Simulation summary

crystal & system & functional & remark & result \\
\hline
stepped Ir(211) with one Ir atom at a depth of 4.6 Å replaced by B & boron relaxes away from the ideal site & rev-vdW-DF2 & this method missed its lab check on pure metals & substitution energy (B taken from gaseous BH3 minus 3/2 H2, Ir returned to solid Ir) 0.64 eV \\
Hf-doped Rh(100) (one substitutional Hf in the topmost layer) & - & r2SCAN+rVV10 on rescaled rev-vdW-DF2 geometries & the same calculation in rev-vdW-DF2 missed its lab check on pure metals & substitution energy (Hf taken from solid Hf, Rh returned to solid Rh) -2.71 eV; segregation energy (from the like site 3.7 Å deep, negative if this site is favored) -0.29 eV \\
Br in place of one Co atom 2.1 Å below the Al/Co-terminated CoAl(110) surface & Br relaxes off the site & BEEF-vdW on rescaled rev-vdW-DF2 geometries & the same calculation in rev-vdW-DF2 missed its lab check on pure metals; metastable, as a structure with a displaced host atom lies over 1 eV lower & substitution energy (Br taken from gaseous HBr minus ½ H2, Co returned to ferromagnetic solid Co) 4.47 eV; segregation energy (from the like site 4.1 Å deep, negative if this site is favored) -1.38 eV \\
single Ta-for-Co substitution 0.7 Å under the terminating Si plane of CoSi2(111) & - & r2SCAN+rVV10 on rescaled rev-vdW-DF2 geometries & the same calculation in rev-vdW-DF2 missed its lab check on pure metals; the thin clean slab is slightly more stable with its upper planes slid & substitution energy (Ta taken from solid Ta, Co returned to ferromagnetic solid Co) 1.53 eV; segregation energy (from the like site 3.8 Å deep, negative if this site is favored) -0.65 eV \\
single nitrogen atom substituted into the ruthenium lattice 2.1 Å beneath the (0001) face & nitrogen relaxes away from the ideal site & r2SCAN+rVV10 on rescaled rev-vdW-DF2 geometries & the same calculation in rev-vdW-DF2 missed its lab check on pure metals & substitution energy (N taken from gaseous NH3 minus 3/2 H2, Ru returned to solid Ru) 3.75 eV; segregation energy (from the like site 4.2 Å deep, negative if this site is favored) -0.56 eV \\
Al/Rh-terminated RhAl(110) with one outermost Al atom replaced by Ti & - & BEEF-vdW on rescaled rev-vdW-DF2 geometries & the same calculation in rev-vdW-DF2 missed its lab check on pure metals & substitution energy (Ti taken from solid Ti, Al returned to solid Al) 0.52 eV; segregation energy (from the like site 4.3 Å deep, negative if this site is favored) 0.10 eV \\
Sn in place of one Co atom 0.9 Å below the Co/Si-terminated CoSi(100) surface & Sn relaxes off the site & RPBE on rescaled rev-vdW-DF2 geometries & the same calculation in rev-vdW-DF2 missed its lab check on pure metals; the clean slab may be magnetic & substitution energy (Sn taken from solid α-Sn, Co returned to ferromagnetic solid Co) 0.52 eV \\
Si-terminated tetragonal MoSi2(112) with W substituted for one first-layer Si atom & - & r2SCAN+rVV10 on rescaled rev-vdW-DF2 geometries & the same calculation in rev-vdW-DF2 missed its lab check on pure metals & substitution energy (W taken from solid W, Si returned to solid Si) 2.85 eV; segregation energy (from the like site 4.4 Å deep, negative if this site is favored) 0.12 eV \\
Ti in place of one Ru atom 1.3 Å below the Al-terminated RuAl(100) surface & - & rev-vdW-DF2 & this method missed its lab check on pure metals & substitution energy (Ti taken from solid Ti, Ru returned to solid Ru) 0.59 eV; segregation energy (from the like site 4.3 Å deep, negative if this site is favored) 0.72 eV \\
Al in place of one Ti atom 0.2 Å below the TiN(100) surface & - & rev-vdW-DF2 & this method missed its lab check on pure metals & substitution energy (Al taken from solid Al, Ti returned to solid Ti) 1.66 eV; segregation energy (from the like site 4.2 Å deep, negative if this site is favored) 0.01 eV \\
single Mo_Si defect in the first atomic layer of Ni/Si-terminated NiSi(111) & cell edges b₀ < a₀ < c₀ & r2SCAN+rVV10 on rescaled rev-vdW-DF2 geometries & the same calculation in rev-vdW-DF2 missed its lab check on pure metals; run without spin, though it may be magnetic; a whole plane shifted sideways, so it may depend on the slab's size; metastable, as a structure with a displaced host atom lies lower & substitution energy (Mo taken from solid Mo, Si returned to solid Si) 2.32 eV; segregation energy (from the like site 4.9 Å deep, negative if this site is favored) -0.47 eV \\
Pt in place of one Si atom in the top plane of the Ru/Si-terminated CsCl-type RuSi(110) surface & - & RPBE on rescaled rev-vdW-DF2 geometries & the same calculation in rev-vdW-DF2 missed its lab check on pure metals & substitution energy (Pt taken from solid Pt, Si returned to solid Si) 1.27 eV; segregation energy (from the like site 4.2 Å deep, negative if this site is favored) -1.23 eV \\
substitutional I at a top-layer Al site of the Al-terminated γ-TiAl(110) surface & indexing convention: 4 atoms per unit cell & BEEF-vdW on rescaled rev-vdW-DF2 geometries & the same calculation in rev-vdW-DF2 missed its lab check on pure metals & substitution energy (I taken from gaseous HI minus ½ H2, Al returned to solid Al) -0.63 eV; segregation energy (from the like site 5.5 Å deep, negative if this site is favored) -3.27 eV \\
In in place of one Ta atom 4.2 Å below the Si-terminated TaSi2(10-12) surface & - & rev-vdW-DF2 & this method missed its lab check on pure metals & substitution energy (In taken from gaseous InH3 minus 3/2 H2, Ta returned to solid Ta) 2.29 eV \\
Ag substituting for one Al atom at a depth of 2.1 Å in Al/Ni-terminated NiAl(110) & - & rev-vdW-DF2 & this method missed its lab check on pure metals & substitution energy (Ag taken from solid Ag, Al returned to solid Al) 1.89 eV; segregation energy (from the like site 4.2 Å deep, negative if this site is favored) 0.25 eV \\
F in place of one Ti atom 4.6 Å below the Si/Ti-terminated C54-TiSi2(131) surface & axes a < b < c, F relaxes off the site & rev-vdW-DF2 & this method missed its lab check on pure metals; a host atom moved far off its site & substitution energy (F taken from gaseous HF minus ½ H2, Ti returned to solid Ti) 4.17 eV \\
I in place of one Al atom 4.0 Å below the Al-terminated Al3Ta(110) surface & - & r2SCAN+rVV10 on rescaled rev-vdW-DF2 geometries & the same calculation in rev-vdW-DF2 missed its lab check on pure metals & substitution energy (I taken from gaseous HI minus ½ H2, Al returned to solid Al) 4.95 eV \\
one sulfur atom incorporated on the silicon sublattice in the outermost plane of the silicon-terminated (111) face of NiSi2 & - & rev-vdW-DF2 & this method missed its lab check on pure metals & substitution energy (S taken from gaseous H2S minus H2, Si returned to solid Si) -0.22 eV; segregation energy (from the like site 4.6 Å deep, negative if this site is favored) -1.27 eV \\
single niobium atom substituted into the molybdenum lattice 4.4 Å beneath the (110) face & - & RPBE on rescaled rev-vdW-DF2 geometries & the same calculation in rev-vdW-DF2 missed its lab check on pure metals & substitution energy (Nb taken from solid Nb, Mo returned to solid Mo) -0.39 eV \\
Ge-doped Pt(111) (one substitutional Ge in the topmost layer) & - & BEEF-vdW on rescaled rev-vdW-DF2 geometries & the same calculation in rev-vdW-DF2 missed its lab check on pure metals & substitution energy (Ge taken from solid Ge, Pt returned to solid Pt) -1.31 eV; segregation energy (from the like site 4.6 Å deep, negative if this site is favored) -0.46 eV \\
Na substituting for Ti in amorphous TiN & mean value over the sites sampled & PBEsol on r2SCAN geometries & not checked against measurements; a learned potential made the glass & substitution energy (against bulk Na and bulk Ti) 2.78 eV \\
Sb in place of one Al atom in the top plane of the Al/Ir-terminated IrAl(110) surface & - & rev-vdW-DF2 & this method missed its lab check on pure metals & substitution energy (Sb taken from gaseous SbH3 minus 3/2 H2, Al returned to solid Al) -1.19 eV; segregation energy (from the like site 4.4 Å deep, negative if this site is favored) -3.51 eV \\
MnP-type RhSi(011) slab with one As-for-Si substitution 2.6 Å from its Si-terminated surface & cell edges b₀ < a₀ < c₀ & RPBE on rescaled rev-vdW-DF2 geometries & the same calculation in rev-vdW-DF2 missed its lab check on pure metals & substitution energy (As taken from gaseous AsH3 minus 3/2 H2, Si returned to solid Si) 0.57 eV; segregation energy (from the like site 4.2 Å deep, negative if this site is favored) 0.17 eV \\
ruthenium incorporated at one Si lattice site 2.5 Å beneath the Si-terminated (112) surface of WSi2 (tetragonal) & - & BEEF-vdW on rescaled rev-vdW-DF2 geometries & the same calculation in rev-vdW-DF2 missed its lab check on pure metals & substitution energy (Ru taken from solid Ru, Si returned to solid Si) 1.79 eV; segregation energy (from the like site 4.4 Å deep, negative if this site is favored) -0.60 eV \\
As_Al in the topmost plane of θ-CuAl2(001) (Al termination) & - & rev-vdW-DF2 & this method missed its lab check on pure metals & substitution energy (As taken from gaseous AsH3 minus 3/2 H2, Al returned to solid Al) -1.04 eV; segregation energy (from the like site 4.7 Å deep, negative if this site is favored) -0.74 eV \\
single Ti_Si defect 4.5 Å beneath the Si-terminated IrSi(011) surface & cell edges b₀ < a₀ < c₀ & rev-vdW-DF2 & this method missed its lab check on pure metals; a whole plane shifted sideways, so it may depend on the slab's size & substitution energy (Ti taken from solid Ti, Si returned to solid Si) 0.21 eV \\
single platinum atom substituted into the palladium lattice 3.9 Å beneath the (100) face & - & r2SCAN+rVV10 on rescaled rev-vdW-DF2 geometries & the same calculation in rev-vdW-DF2 missed its lab check on pure metals & substitution energy (Pt taken from solid Pt, Pd returned to solid Pd) -0.12 eV \\
P-doped Cu(100) (one substitutional P in the topmost layer) & - & RPBE on rescaled rev-vdW-DF2 geometries & the same calculation in rev-vdW-DF2 missed its lab check on pure metals & substitution energy (P taken from gaseous PH3 minus 3/2 H2, Cu returned to solid Cu) -0.37 eV; segregation energy (from the like site 5.4 Å deep, negative if this site is favored) -0.65 eV \\
Sn in place of one Co atom in the top plane of the ferromagnetic Co(0001) surface & - & RPBE on rescaled rev-vdW-DF2 geometries & the same calculation in rev-vdW-DF2 missed its lab check on pure metals & substitution energy (Sn taken from solid α-Sn, Co returned to ferromagnetic solid Co) -1.05 eV; segregation energy (from the like site 4.0 Å deep, negative if this site is favored) -1.91 eV \\
Ag in place of one Ni atom 4.4 Å below the Ni-terminated δ-Ni2Si(100) surface & axes b < a < c & BEEF-vdW on rescaled rev-vdW-DF2 geometries & the same calculation in rev-vdW-DF2 missed its lab check on pure metals; the clean slab may be magnetic & substitution energy (Ag taken from solid Ag, Ni returned to ferromagnetic solid Ni) 1.82 eV \\
ferromagnetic Ni(100) with one Ni atom at a depth of 3.4 Å replaced by B & - & BEEF-vdW on rescaled rev-vdW-DF2 geometries & the same calculation in rev-vdW-DF2 missed its lab check on pure metals & substitution energy (B taken from gaseous BH3 minus 3/2 H2, Ni returned to ferromagnetic solid Ni) -0.08 eV; segregation energy (from the like site 5.2 Å deep, negative if this site is favored) 0.03 eV \\
single Hf_Al defect 5.4 Å beneath the Al-terminated Al3Ti(110) surface & - & RPBE on rescaled rev-vdW-DF2 geometries & the same calculation in rev-vdW-DF2 missed its lab check on pure metals & substitution energy (Hf taken from solid Hf, Al returned to solid Al) 1.12 eV \\